We ran Boltzmann equation in r2SCAN+rVV10 on BiAsTe$_3$ [R3m, #160] (remark: relaxed again to a volume 9% larger than its try's) and found that its mode-averaged phonon linewidth normalized by frequency at 300 K in r2SCAN with van der Waals corrections is 11.8 %.
We ran Boltzmann equation in r2SCAN+rVV10 on ordered Sr$_{0.75}$Ca$_{0.25}$O [Pm-3m, #221] and found that its mode-averaged phonon linewidth normalized by frequency at 300 K in r2SCAN with van der Waals corrections is 17.9 %.
When silver tantalum telluride (AgTa$_2$Te$_4$) [Pm, #6] is calculated with Boltzmann equation in r2SCAN+rVV10, the mode-averaged phonon linewidth normalized by frequency at 300 K in r2SCAN with van der Waals corrections is 11.6 %.
When BaAgTeF [P4/nmm, #129] is calculated with Boltzmann equation in r2SCAN+rVV10, the mode-averaged phonon linewidth normalized by frequency at 300 K in r2SCAN with van der Waals corrections is 14.9 %.